{"compound": "monoclinic Ni₂PtCoSi₄", "space_group": "Pm, #6", "method": "PBEsol", "unit cell dimension a [angstrom]": 5.227, "lattice parameter b [angstrom]": 3.334, "c lattice constant [angstrom]": 5.731, "mass density [g/cm3]": 8.043, "mean nearest-neighbour distance [angstrom]": 2.288, "∠(a, c) of the conventional cell [°]": 90.35}
{"compound": "MgZn5O6", "space_group": "R3", "method": "PBE", "directional harmonic mean hole mass ⟨1/mh*⟩⁻¹ [m0]": 0.601}
{"compound": "wurtzite magnesium telluride", "system": "(0001) in-plane biaxial strain of +1.5%", "method": "PBE+D3(BJ)", "remark": "without LO-TO splitting", "highest-frequency Γ mode without LO–TO splitting [cm-1]": 260}
{"compound": "trigonal Co₇GeSi", "space_group": "P3m1, #156", "system": "P = 9 GPa", "method": "PBE", "unit cell dimension a [angstrom]": 3.917, "c lattice constant [angstrom]": 7.240, "mass density [g/cm3]": 8.858, "mean nearest-neighbour distance [angstrom]": 2.340, "min. Co–1NN distance [angstrom]": 2.287, "maximum first-shell bond length around cobalt [angstrom]": 2.940}